First-principles data

[hybrid DFT (HSE06)] wurtzite GaN (P63mc), Mn on Ga's site next to a vacancy of N, charge +3, spin 2, about Cs symmetry, nucleus: Mn with 3 N at 1.88 to 1.91 Å, part of the defect and with the most spin (remark: transition-metal guests' couplings missed their lab check; the orbital term is left out, and may be large): isotropic part of the manganese-55 hyperfine interaction = 62.8 MHz, axial hyperfine constant b(⁵⁵Mn) (A∥ = A_iso + 2b) = 18.4 MHz